Computed values

TiN(100) (clean surface), MoO2Cl2 adsorbed on a full inhibitor layer of HCOOH (bound by HCOOH → CHO2* + ½ H2; 5.6 per nm²), cell footprint 1.78 nm² by r2SCAN+rVV10 → minimum Mo(molecule)–H(inhibitor) distance 3.17 Å, precursor Mo height relative to the top of the undisturbed layer (highest heavy atom) 2.9 Å, Bader charge of the adsorbate -0.32 e
H-passivated Si(001)-(2×1) with rebonded SB step edges, reaction BH3(g) + H* → BH2* + H2(g) (exchange with a surface group; the two bonds swap partners) at a surface Si atom that is rebonded to a step, cell cross-section 4.73 nm² parallel to the surface by RPBE//r2SCAN+rVV10 (remark: not checked against measurements) → pre-reaction adsorption energy, negative when bound -0.49 eV
bare α-Al2O3(0001), adsorbed product of the step Hf(NEtMe)4 → Hf(NEtMe)3* + NEtMe*, coverage 0.73 per nm² by r2SCAN on r2SCAN+rVV10 geometries (remark: the product may have lower forms) → change in vacuum level on adsorption (after minus before) -0.26 eV
isolated P⁰–Ga⁰ atom pair, lowest state found, referenced to the free atoms by scalar-relativistic MP2 (remark: not checked against measurements) → interatomic potential at 1.1 Å 42.49 eV, interatomic potential at 1.2 Å 27.42 eV, interatomic potential at 1.3 Å 17.26 eV, interatomic potential at 1.4 Å 10.35 eV, interatomic potential at 1.5 Å 5.695 eV, interatomic potential at 1.6 Å 2.635 eV
hexagonal tungsten carbide (P-6m2, no. 187), isolated [0001] wire in vacuum, 0.61 nm in diameter,, wire stoichiometry W4C4, 8 atoms in the 1D unit cell by r2SCAN (remark: this method missed its lab check on elements' work functions; partly reconstructed from the ideal cut; magnetic here, unlike the bulk, perhaps spuriously) → WF 4.75 eV
adsorbed vanadium atom on the Si/V-terminated (0001) facet of VSi2 in the C40 structure, bulk-terminated surface by PBEsol (remark: not checked against measurements; its lowest form is V on Si's site plus Si adatom; uses lower magnetic states in which it wasn't relaxed; this ideal face wouldn't be stable in equilibrium) → effective formation energy at 300 °C relative to the stoichiometric bulk crystal 1.10 eV
4H-silicon carbide, O interstitial paired with Si-site Al, 4H polytype, charge 0, spin 1/2, on the quasi-cubic site of Si, about Cs symmetry, nucleus: Al with 1 O at 1.86 Å and 4 C at 1.93 to 2.36 Å, part of the defect, 2.36 Å from the atom with the most spin by DD-PBE0 on HSE06 geometries → ²⁷Al quadrupolar coupling constant 20.4 MHz, atomic spin population (Voronoi partitioning) 0.016 electrons
amorphous Si3N4 with 4.3 NH2 and 4.3 NH per nm², reaction [C4H7O]H* + RuO4 → [C4H7O]ORuO2(OH)* at a full inhibitor layer of butanal (bound by butanal → C4H8O*; 0.9 per nm²), 1.16 nm² cell, gas at 10 Pa by transition-state theory on optB88-vdW//r2SCAN+rVV10 (remark: not checked against measurements; its edge-sharing tetrahedra may be unusually reactive; one patch of a glass that a learned potential made; the slab has a lower form; with estimated vibrations) → lg(r_net / s⁻¹) per site, competing pathways excluded, T = 150 °C 4.2, lg(r_net / s⁻¹) per site, competing pathways excluded, T = 250 °C 3.8, lg(r_net / s⁻¹) per site, competing pathways excluded, T = 350 °C 3.1
orthorhombic Ga2Zr (Cmmm, no. 65), geometry optimized at the r²SCAN level, axis convention a < c < b by LAK + Boltzmann transport with a constant mean free path (remark: the same calculation in r2SCAN missed its lab check) → apparent Hall density at T = 295 K based on the magnitude of the average RH 1.46 ×10²² cm⁻³, μ_Hall/ℓ (T = 295 K, MFP ℓ in nm) 2.33 cm²/Vs
bare Ru(0001) surface, C atom (bonded to H and 2 C, and to Ru of the surface; one of 3 alike) of intact adsorbed aniline, θ = 0.99 nm⁻² by PBEsol ΔSCF on r2SCAN+rVV10 geometries (remark: its lab check passed, but had no case like this) → binding energy of the C 1s photoemission line (zero at the Fermi level, calibrated using one measured line) 284.63 eV
a-SiO2 functionalized with OH at 4.1 groups/nm², C atom (in a molecule with no bond to the surface; bonded to 2 H, N and C; one of 3 alike) of intact adsorbed NEt3, θ = 0.69 nm⁻² by r2SCAN on r2SCAN+rVV10 geometries (remark: one small patch, and a learned potential made the glass; the surface is metastable, as it has a lower form; at best metastable, as a reacted form is lower) → net Bader charge of the carbon atom in the ground state 0.39 e, C Bader charge (core-hole state, incl. hole charge) -0.74 e, number of electrons gained by the adsorbate on core-hole formation from Bader analysis, which overestimates the charge transfer 0.06, range of initial-state C 1s core-level shifts among like atoms (max − min) 0.08 eV
3C-gallium phosphide, P vacancy, charge -2, spin 1/2, about C2 symmetry, nucleus: P with 4 Ga at 2.36 to 2.39 Å, 6.39 Å from the atom with the most spin, mean of 2 alike by r2SCAN on HSE06 geometries (remark: this charge is never the stable one; the isotropic part lacks core polarization) → ³¹P Fermi contact hyperfine constant 68.1 MHz, ³¹P dipolar HFC A_dip (A∥ = A_iso + 2A_dip) 3.07 MHz
beryllium-doped tetragonal HfO2 (space group P42/nmc) with Be on 6.25% of its cation sites and compensating vacancies on 3.12% of its O sites, 0 GPa, Hf30Be2O62 quasirandom supercell, single configuration by HSE06 (remark: not checked against measurements; the tetragonal cell is distorted, and is tetragonal only on average) → shortest edge length of the pseudo-cubic unit cell 5.069 Å, pseudocubic lattice parameter bpc, with apc ≤ bpc ≤ cpc 5.070 Å, longest pseudocubic lattice parameter 5.155 Å
one Pd atom on suspended single-layer 1T-TiS2 with a closest-spaced pair of V_S, one per face by RPBE on r2SCAN+rVV10 geometries (remark: not checked against measurements; the empty opening is metastable; assumes that the spin changes freely) → through-sheet diffusion barrier from the deepest site 0.55 eV
an extra Zn atom in amorphous MgAl2O4, charge +2, Fermi level at mid-gap, mean over cells' lowest sites by r2SCAN+rVV10 on r2SCAN geometries (remark: not checked against measurements; a learned potential made the glass) → E_sol vs. bulk Zn 0.40 eV, solution energy with a gas-phase Zn atom as reference -1.29 eV
amorphous In-Ga-Zn oxide (In:Ga:Zn = 1:3:2), O atom (neighbours Ga at 1.87 Å (which has 4 O), Ga at 1.92 Å (3 O), In at 2.09 Å (5 O); 2.3 Å from the defect) at an O vacancy (charge 0; the missing O was bonded to 1 In, 1 Ga and 1 Zn; nearest metals Ga at 1.4 Å, Zn at 1.6 Å, In at 2.4 Å, Ga at 3.1 Å and In at 3.4 Å) by LAK ΔSCF on r2SCAN geometries (remark: not checked against measurements; a learned potential made the glass) → oxygen 1s core-level binding energy minus its mean value in the film without defects -0.14 eV
the reaction Ti(N(CH3)2)2Cl2(g) + 4 SiHCl3(g) → TiSi2(s) + 2 SiCl4(g) + 2 CH3NCH2(g) + 6 HCl(g) by RPBE//rev-vdW-DF2 (remark: this method missed its lab check, putting depositions too far uphill) → electronic reaction energy ΔEr 7.09 eV, Gibbs reaction energy at 200 °C, all gases at 1 bar each 3.70 eV, Gibbs reaction energy at 300 °C, all gases at 1 bar each 3.08 eV, Gibbs reaction energy at 400 °C, all gases at 1 bar each 2.46 eV
H-terminated Si(001)-(2×1) slab with both in-plane lattice constants changed by −3.0%, neutral Pb atom on Si's site, calculated in a cell of 2.22 square nanometers by HSE06-D3(BJ)//r2SCAN+rVV10 (remark: its k-points omit Γ, so the gap may be too wide) → calculated gap of the thin slab with its surface states (with Pb in the sixth atomic layer) 1.49 eV, highest occupied level of the slab (with Pb in the sixth atomic layer, relative to vacuum) -5.06 eV, lowest unoccupied level of the slab (with Pb in the sixth atomic layer, relative to vacuum) -3.57 eV, calculated gap of the thin slab with its surface states (with Pb in the ninth atomic layer) 1.48 eV, highest occupied level of the slab (with Pb in the ninth atomic layer, relative to vacuum) -5.04 eV, lowest unoccupied level of the slab (with Pb in the ninth atomic layer, relative to vacuum) -3.56 eV
bare NiAl(110), surface Al atom (bonded to 6 Ni and 3 Al, and to F of the adsorbate; 0.2 Å above the adsorbate-free surface's top heavy atom; one of 4 alike) beside intact adsorbed MoF6, coverage 1.08 per nm² by r2SCAN on r2SCAN+rVV10 geometries (remark: partly dissociated, with a bond stretched by over 18%) → net Bader charge of the aluminum atom in the ground state 1.85 e, Al Bader charge (core-hole state, incl. hole charge) 0.48 e, range of initial-state Al 2p3/2 core-level shifts among like atoms (max − min) 0.08 eV
RhSi thermal ALD with sequential RhCp(CO)2 and SiH3Cl pulses on Si-terminated RhSi(011) (MnP-type cell with b < a < c), doses: 10 Pa for 2 s then 100 Pa for 10 s, with 5 s purges by a mean-field microkinetic model on RPBE//rev-vdW-DF2 (worse than guessing on published processes) (remark: this model missed its lab check; the model has no sink for the precursor's carbon, so any that stays limits growth; some by-products' volatility is assumed; no growth of RhSi, with solid C favoured; that may be false, as this functional puts deposition too far uphill; not yet steady) → net Rh growth per cycle at 400 °C 0.027 atoms/nm², net Si growth per cycle at 400 °C 0.036 atoms/nm²
reaction 5 Al(C2H5)3(g) + TiCl4(g) → TiAl(s) + 4 Al(C2H5)2Cl(g) + 7/2 C2H4(g) + 7/2 C2H6(g) by ωB97M-V with measured sublimation enthalpies and rev-vdW-DF2's formation energy of the solid (remark: this method missed its lab check) → ΔH(298 K) of reaction -1.45 eV
reactant complex of the gas-phase ligand exchange Al(CH3CH(CH3)O)(CH3)2 + AlCl3 → Al(CH3CH(CH3)O)(CH3)Cl + Al(CH3)Cl2, multiplicity = 1 by r2SCAN-D4//ωB97X-D3(BJ) (remark: not checked against measurements) → H − H(separated reactants) at 298 K -226.2 kJ mol⁻¹
the reaction CH2N* → HCN* + H* on Si-terminated HfSi(210) (axes b < c < a) by optB88-vdW//rev-vdW-DF2 (remark: the same calculation in rev-vdW-DF2 missed its lab check) → ETS − EIS, with the adsorbed reactant as initial state 1.21 eV
C substituting for Si at the (103)[010] symmetric tilt grain boundary in C11b WSi2, one solute atom per 1.00 nm² by r2SCAN (remark: not checked against measurements) → change in ideal work of separation per segregant atom, Rice-Wang thermodynamic model, segregant remaining at its as-fractured site (negative if embrittling) -0.67 eV, segregation-induced change in ideal work of fracture per unit area, solute staying at its as-cleaved site -0.11 J/m², surface binding energy of the solute with respect to a substitutional site in bulk WSi2, solute left in place on cleavage, negative for binding -2.01 eV
gaseous SH(OMe), name: hydrido(methoxo)sulfur by binary-encounter-Bethe (BEB) theory on Hartree-Fock orbitals with an ωB97M-V threshold (remark: not checked against measurements) → total ionization cross section at an incident electron energy of 10 eV 0.0687 Å², total ionization cross section at an incident electron energy of 12 eV 0.413 Å², total ionization cross section at an incident electron energy of 15 eV 1.15 Å², total ionization cross section at an incident electron energy of 20 eV 2.72 Å², total ionization cross section at an incident electron energy of 30 eV 5.23 Å², total ionization cross section at an incident electron energy of 50 eV 7.42 Å²
gas-phase reaction SiH3(NSi2H6) → SiH(NSi2H6) + H2, NSi2H6: disilylamido by PBE0-D3(BJ) (remark: the same calculation in ωB97M-V missed its lab check) → single-step barrier height in enthalpy at 298 K 243.1 kJ mol⁻¹, ΔS^‡ for one step at 298 K, 1 bar 10 J/(mol K)
monoclinic HfO2 (P21/c), Ca on Hf's site, net spin 0 μB at charge 0 and 1 μB at charge -1, in a metastable form at charge -1 by r2SCAN (remark: one charge is never the lowest (negative U); from an extrapolated curve; such values missed their lab check) → reorganisation energy λ for q = 0, starting at the q = -1 equilibrium geometry 3.58 eV
dissociation of adsorbed CHOH into adsorbed COH and adsorbed H on the Ru/Si-terminated (110) surface of CsCl-type RuSi by optB88-vdW//rev-vdW-DF2 (remark: not checked against measurements) → reaction energy for separately adsorbed reactants and products 0.19 eV
GaN (P63mc) with Si on 2.78% of the Ga sites (1.2×10²¹ cm⁻³), periodic array of neutral dopants, at the undoped r2SCAN lattice, no spin-orbit coupling by r2SCAN (remark: the same calculation in HSE06 missed its lab check) → cc component of the optical mass tensor for undoped host bands rigidly filled to the same electron density 0.429 m0, basal-plane (⊥ c) electron conductivity mass of the pristine host under equivalent rigid-band n-type doping 0.482 m0
CHCHCHC/θ-CuAl2(001) (Al-terminated) by rev-vdW-DF2 → sum of net atomic Bader charges over the adsorbate -3.11 e, work function change upon adsorption at one adsorbate per 1.46 nm² -0.17 eV, harmonic ν_max of the adsorbate 3007 cm⁻¹
pristine W(110), tetrakis(ethylmethylamido)hafnium adsorbed on a full inhibitor layer of bis(dimethylamino)dimethylsilane (bound by SiMe2(NMe2)2 → SiC4H12N* + C2H6N*; 1.3 per nm²), less one molecule per cell,, cell footprint 1.48 nm² by optB88-vdW//r2SCAN+rVV10 (remark: not checked against measurements) → energy of molecular adsorption, with negative values meaning bound -1.85 eV
borophosphosilicate glass (Si28B6P4O75, B:P:Si = 3:2:14), reaction B-O + H2O → B-OH + H-O of one molecule with one B-O bond, transition-state structure at a typical bond of length 1.35 Å, where the B under attack has 3 O neighbors and the departing O has 1 B and 1 Si, at 142° to the bond by r2SCAN+rVV10 (remark: the glass is a bond-switching model) → net atomic charge on the attacked B (Bader) 2.44 e, Bader charge on the leaving O atom -1.53 e, net Bader charge on the reacting molecule's O -1.40 e, Bader charge of the transferred hydrogen 0.64 e